MgGeSbAsO₈ [Cm] by PBEsol -> conduction-band effective mass 0.33 m0
cadmium zinc telluride Cd₃ZnTe₄ [P3m1] by HISS -> calculated lowest direct band-gap energy E_dir 1.951 eV, hole effective mass (harmonic mean over directions) 0.292 m0, shear modulus (VRH average) 17.31 GPa, polycrystalline Young's modulus (Hill) 45.93 GPa, elastic tensor component C11 67.15 GPa, elastic tensor component C12 33.86 GPa
Sr₄N₂HI [R-3m] by PBEsol -> shear modulus (VRH average) 29.68 GPa, polycrystalline Young's modulus (Hill) 72.99 GPa, elastic tensor component C11 98.40 GPa, elastic tensor component C12 28.86 GPa, elastic tensor component C13 21.99 GPa
CoNi₃Te₄O₄ [I4mm] by PBEsol -> density 6.413 g/cc, mean distance to the closest neighbouring atom 2.089 Å, lattice parameter a 5.235 Å, lattice parameter c 15.29 Å, mean Ni–neighbor distance (4 nearest neighbors) 1.924 Å, mean Co–neighbor distance (4 nearest neighbors) 1.874 Å
zinc silicide ZnSi [R-3m] by LDA -> calculated band-gap energy 0.00 eV
Cu3AsO2Se2 [C2] by PBEsol -> formation enthalpy -0.38 eV per atom
BaLaSi2Ge2 [P-3m1] by r²SCAN+D3(BJ) (remark: doubtful: it includes the strain energy of another functional's geometry) -> formation enthalpy -0.59 eV per atom
half-Heusler MgPtSb [F-43m] by r²SCAN-L -> calculated band-gap energy 0.00 eV